Formula	Case	Theory	Remark	Result
reduced-density amorphous InGaZnO4 (ρ = 5.53 g cm⁻³)	Zn atom (with a share of the trapped electrons; neighbours O at 1.95 Å; H at 1.67 Å; nearest metal In at 2.56 Å; 1.22 Å from the defect) at an O vacancy holding one H (charge -1; as H on metal; the missing O was bonded to 1 In and 2 Zn; nearest metals Zn at 1.2 Å, In at 1.9 Å, Zn at 2.1 Å, Ga at 3.1 Å and Zn at 3.7 Å)	LAK ΔSCF on r²SCAN geometries	not checked against measurements; a learned potential made the glass; metals trap two of the electrons, and in HSE06 such forms are almost never as stable as charge +1; includes a lasting rearrangement of the glass; without the cell's charged background, about 0.2 eV higher per unit of positive charge	EB(Zn 2p) − ⟨EB(Zn 2p, defect-free film)⟩ 0.60 eV
freestanding HfO2 membrane with (101) faces and 8 cation layers, derived from the polar oIII polymorph (Pca2_1)	bulk polarization along c, pristine surfaces	r²SCAN+rVV10	not checked against measurements; it may have no barrier to the lower form; only metastable	distance between cation planes 7 and 8, counting from the positively polarised side 1.599 Å
dimerized Ge(100) (2×1) fully covered by OH/H pairs, one per dimer, with the OH groups in line along one side of the row	C atom (in C3H9Si; bonded to 3 H and Si; one of 3 alike) of reacted SiMe3Cl (split into C3H9Si (on O) and Cl (with no bond to the surface)), at a coverage of 0.78/nm²	PBEsol ΔSCF on r²SCAN+rVV10 geometries	not checked against measurements; other products may be lower	C 1s core-level shift with respect to C bound to 3 H and Si in gaseous trimethylchlorosilane -1.05 eV
(10-15) symmetric tilt grain boundary about the [1-210] axis in hcp Os	-	LAK + Landauer transport	the same calculation in r2SCAN missed its lab check	Sharvin-corrected specific resistance 0.996 fΩ m²; average probability of electron reflection 59.1 %; Landauer G/A 0.5937 ×10¹⁵ S/m²
molecular N2 interstitial defect in amorphous InZnO (In/Zn = 1/3)	site next to a void, relaxing at q = 0 to an N2 molecule with no N–metal bonds, Fermi level at the CBM, referenced to gas-phase N2	HSE06 (relaxed in HSE06)	a learned potential made the glass; not checked against measurements; without dispersion; one site in one model	defect formation energy, q = 0 1.99 eV
gas-phase reaction SeMeCl → SeMe + Cl	-	a collision-limit estimate on ωB97M-V//PBE0-D3(BJ)	not checked against measurements	upper-bound log10 k(p→∞) at 200 °C, with k in s⁻¹ -12.4; upper-bound log10 k(p→∞) at 300 °C, with k in s⁻¹ -7.4; upper-bound log10 k(p→∞) at 400 °C, with k in s⁻¹ -4.0
the reaction CH2C(C)C(C)CH2* → 2 CH2CC* on Ru(10-15)	-	harmonic transition-state theory on RPBE//rev-vdW-DF2	-	log10 of the forward rate coefficient in s⁻¹ at 200 °C 5.1; log10 of the forward rate coefficient in s⁻¹ at 300 °C 6.6; log10 of the forward rate coefficient in s⁻¹ at 400 °C 7.6; base-10 logarithm of the per-site reverse rate constant in s⁻¹ at 300 °C and unit coverages -0.2
MnP-type NiSi(010) / 28.1 O atoms nm⁻² / MnP-type NiSi(010)	bottom-to-top order, close-packed directions parallel	RPBE	the same calculation in r2SCAN missed its lab check; an idealized interface; the parted faces rebuild; a lower structure may exist	minimum work of separation 0.70 J m-2